Formula	Symmetry	System	Theory	Remark	Result
ordered Zr0.5Ti0.5C	No. 166	-	DFT-r2SCAN	-	density of states within about 0.2 eV of the Fermi level 0.132 states/eV per atom
NiCoFe	No. 107	-	BLYP	-	density of states within about 0.2 eV of the Fermi level 1.098 states/eV per atom; mean Fermi velocity 2.686 10⁵ m/s; spin polarisation near the Fermi level -67.45 %; largest spin moment on one atom 2.549 μB
Ru2TiTa(110) surface	No. 123	6.5 Å thick film	DFT-PBEsol	doubtful	density of states within about 0.2 eV of the Fermi level 0.764 states/eV per atom
petříčekite (CuSe2)	-	-	PBE+D3(BJ)	-	density of states within about 0.2 eV of the Fermi level 0.497 states/eV per atom
RhCu2	I4/mmm	(001) surface, 21.8 Å film	PW91	-	density of states within about 0.2 eV of the Fermi level 1.124 states/eV per atom
LuScSbBi	No. 160	-	WC	-	density of states within about 0.2 eV of the Fermi level 0.178 states/eV per atom; mean Fermi velocity 7.095 10⁵ m/s
MnP-type NiSi	Pnma	-	DFT-r2SCAN	-	density of states within about 0.2 eV of the Fermi level 0.244 states/eV per atom
W(111) surface	No. 223	4.0 Å thick film	DFT-PBE	-	density of states within about 0.2 eV of the Fermi level 1.484 states/eV per atom
WNi	-	(110)-oriented film, t ≈ 9 Å, outermost W atoms replaced with Mn	DFT-PBE	-	density of states within about 0.2 eV of the Fermi level 0.971 states/eV per atom; spin polarisation near the Fermi level 0.27 %; largest spin moment on one atom 3.537 μB
AgZr2	No. 139	-	DFT-PBE	-	density of states within about 0.2 eV of the Fermi level 0.624 states/eV per atom; mean Fermi velocity 4.073 10⁵ m/s
tetragonal WSi2	I4/mmm	(001) surface, 11.7 Å film	optB88-vdW	-	density of states within about 0.2 eV of the Fermi level 0.477 states/eV per atom
NiCoSi2As2	No. 160	-	DFT (LDA)	-	density of states within about 0.2 eV of the Fermi level 0.449 states/eV per atom
HfTiSi4	Amm2	-	DFT-PBEsol	-	density of states within about 0.2 eV of the Fermi level 0.232 states/eV per atom
Ag	-	(0001)-oriented film, around 14 Å in thickness	DFT-PBE	-	density of states within about 0.2 eV of the Fermi level 0.304 states/eV per atom
AgCuZn2	P4/mmm	(110) surface, 4.3 Å film	PBE+D3	doubtful	density of states within about 0.2 eV of the Fermi level 0.366 states/eV per atom
AgAuNb2Sc2(010) surface	No. 8	6.1 Å thick film	DFT-r2SCAN	-	density of states within about 0.2 eV of the Fermi level 0.733 states/eV per atom
Hg2PI	No. 160	2D sheet, 3 ML	vdW-DF-cx	-	density of states within about 0.2 eV of the Fermi level 0.038 states/eV per atom
SnCdAg2(010) surface	No. 11	9.6 Å thick film	DFT-PBE	doubtful	density of states within about 0.2 eV of the Fermi level 0.373 states/eV per atom
TiAl2(111) surface	No. 225	17.8 Å thick film	vdW-DF-cx	-	density of states within about 0.2 eV of the Fermi level 0.842 states/eV per atom
InPd2Sb(100) surface	No. 31	7.9 Å thick film	DFT-PBEsol	-	density of states within about 0.2 eV of the Fermi level 0.389 states/eV per atom
ordered Zr0.5Ti0.5Si2(110) surface	No. 22	8.5 Å thick film	DFT-PBEsol	-	density of states within about 0.2 eV of the Fermi level 0.610 states/eV per atom
Ti3CN2(100) surface	No. 12	13.5 Å thick film	DFT (LDA)	-	density of states within about 0.2 eV of the Fermi level 0.357 states/eV per atom
TaWGe2Si2	Amm2	-	DFT-PBE	-	density of states within about 0.2 eV of the Fermi level 0.251 states/eV per atom
ordered PtGe0.5Si0.5(100) surface	No. 51	5.0 Å thick film	DFT-r2SCAN	-	density of states within about 0.2 eV of the Fermi level 0.149 states/eV per atom